DFT results

We ran r2SCAN on r2SCAN+rVV10 geometries on a freestanding (101)-oriented tetragonal Hf0.5Zr0.5O2 (P42/nmc) thin film with a thickness of 6 cation layers (indexed on a 3.6 × 3.6 × 5.2 Å cell, Hf and Zr in alternate planes, bare, doped with 2 Dy for Hf and 1 O vacancy per 45 Å² cell, dopants in the second cation layer) (remark: the same calculation in r2SCAN+rVV10 missed its lab check; the doped film is only metastable with the dopants in the middle; includes a rearrangement of a face with the dopants in the middle) and found that its segregation energy of Dy from the film's middle, negative if favorable is -0.507 eV per Dy. We ran LDA on r2SCAN+rVV10 geometries on the 6-cation-layer unsupported (101) slab of anatase TiO2 (space group I41/amd) (2×1 cell, bare, doped with 2 Dy for Ti and 1 O vacancy per 39 Å² cell, dopants in the outermost cation layer) (remark: the same calculation in r2SCAN+rVV10 missed its lab check) and found that its segregation energy of Dy from the film's middle, negative if favorable is -0.375 eV per Dy.